{"compound": "monoclinic Se4TaZr", "space_group": "C2/m", "method": "r2SCAN+rVV10", "elastic constant (C11) [GPa]": 43.8, "elastic constant (C12) [GPa]": 17.9, "elastic constant (C13) [GPa]": 25.2, "elastic constant (C22) [GPa]": 137, "elastic constant (C23) [GPa]": 19.6, "elastic constant (C33) [GPa]": 106}
{"compound": "monoclinic C6TaV5", "space_group": "C2/m", "method": "r2SCAN", "elastic constant (C44) [GPa]": 237, "elastic constant (C55) [GPa]": 235, "elastic constant (C66) [GPa]": 215, "elastic constant (C15) [GPa]": -23.0, "elastic constant (C25) [GPa]": 13.5, "elastic constant (C35) [GPa]": 1.6}
{"compound": "hexagonal Au3C6Cs2N6Na", "space_group": "P63/mmc", "method": "r2SCAN", "elastic constant (C11) [GPa]": 20.9, "elastic constant (C12) [GPa]": 6.3, "elastic constant (C13) [GPa]": 11.2, "elastic constant (C33) [GPa]": 70.2, "elastic constant (C44) [GPa]": 1.5}
{"compound": "monoclinic perovskite bismuth manganese trioxide", "space_group": "C2/c", "method": "r2SCAN+U", "elastic constant (C44) [GPa]": 41.8, "elastic constant (C55) [GPa]": 63.4, "elastic constant (C66) [GPa]": 66.8, "elastic constant (C15) [GPa]": 26.1, "elastic constant (C25) [GPa]": 14.0, "elastic constant (C35) [GPa]": -5.8}
{"compound": "auerbakhite (As2MnS5Tl2)", "method": "r2SCAN", "elastic constant (C11) [GPa]": 37.0, "elastic constant (C12) [GPa]": 10.8, "elastic constant (C13) [GPa]": 14.4, "elastic constant (C22) [GPa]": 35.4, "elastic constant (C23) [GPa]": 13.1, "elastic constant (C33) [GPa]": 29.3}
{"compound": "triclinic F6O2PSb", "space_group": "P-1", "method": "r2SCAN+rVV10", "elastic constant (C45) [GPa]": 1.6, "elastic constant (C46) [GPa]": -1.1, "elastic constant (C56) [GPa]": -0.9}
{"compound": "orthorhombic RhSbSe", "space_group": "Pca21", "method": "r2SCAN", "elastic constant (C44) [GPa]": 63.3, "elastic constant (C55) [GPa]": 62.3, "elastic constant (C66) [GPa]": 64.2}
{"compound": "orthorhombic Hf3MgZn4", "space_group": "Pmmm", "method": "r2SCAN", "elastic constant (C11) [GPa]": 134, "elastic constant (C12) [GPa]": 95.0, "elastic constant (C13) [GPa]": 96.0, "elastic constant (C22) [GPa]": 195, "elastic constant (C23) [GPa]": 29.3, "elastic constant (C33) [GPa]": 191}
{"compound": "Mn3ZnCN", "space_group": "P-3m1", "method": "r2SCAN", "elastic constant (C11) [GPa]": 285, "elastic constant (C12) [GPa]": 71.1, "elastic constant (C13) [GPa]": 73.6, "elastic constant (C33) [GPa]": 259, "elastic constant (C44) [GPa]": 97.6, "elastic constant (C14) [GPa]": 0.0}
{"compound": "tetragonal Al3AuSc4", "space_group": "P4/mmm", "method": "r2SCAN", "elastic constant (C11) [GPa]": 106, "elastic constant (C12) [GPa]": 82.9, "elastic constant (C13) [GPa]": 76.9, "elastic constant (C33) [GPa]": 107, "elastic constant (C44) [GPa]": 78.6, "elastic constant (C66) [GPa]": 77.0}
{"compound": "tetragonal CoFe2Ni9", "space_group": "P4/mmm", "method": "r2SCAN", "elastic constant (C11) [GPa]": 282, "elastic constant (C12) [GPa]": 189, "elastic constant (C13) [GPa]": 164, "elastic constant (C33) [GPa]": 301, "elastic constant (C44) [GPa]": 140, "elastic constant (C66) [GPa]": 150}
{"compound": "tetragonal Pd4Ti3", "space_group": "I4/mmm", "method": "r2SCAN", "elastic constant (C11) [GPa]": 176, "elastic constant (C12) [GPa]": 175, "elastic constant (C13) [GPa]": 137, "elastic constant (C33) [GPa]": 221, "elastic constant (C44) [GPa]": 77.8, "elastic constant (C66) [GPa]": 92.1}
{"compound": "triclinic Ag2CaF8Zn", "space_group": "P-1", "method": "r2SCAN", "elastic constant (C45) [GPa]": 7.3, "elastic constant (C46) [GPa]": -4.5, "elastic constant (C56) [GPa]": -6.6}
{"compound": "monoclinic Ba2OP2Zn2", "space_group": "C2/m", "method": "r2SCAN", "elastic constant (C44) [GPa]": 34.3, "elastic constant (C55) [GPa]": 38.2, "elastic constant (C66) [GPa]": 33.0, "elastic constant (C15) [GPa]": 0.8, "elastic constant (C25) [GPa]": 10.4, "elastic constant (C35) [GPa]": -1.2}
{"compound": "triclinic C26H48Cl2P2Pd", "space_group": "P1", "method": "r2SCAN+rVV10", "elastic constant (C45) [GPa]": 0.8, "elastic constant (C46) [GPa]": 0.6, "elastic constant (C56) [GPa]": -1.0}
{"compound": "orthorhombic InS (indium(II) sulfide)", "space_group": "Pnnm", "method": "r2SCAN", "elastic constant (C44) [GPa]": 18.2, "elastic constant (C55) [GPa]": 19.3, "elastic constant (C66) [GPa]": 30.1}